First-principles data

Crystal & Symmetry & Case & Theory & Remark & Result \\
\hline
SiO$_2$ & No. 230 & +1.5% biaxial (111) strain at constant perpendicular cell length & BKS (force field) & - & total energy per atom referenced to zero strain 6.067 meV per atom; mean in-plane stress (negative in compression) 3.618 GPa \\
Ge2MnTe4 & R-3m & +1% biaxial strain in the (0001) plane & rev-vdW-DF2 & doubtful & total energy per atom referenced to zero strain 1.159 meV per atom \\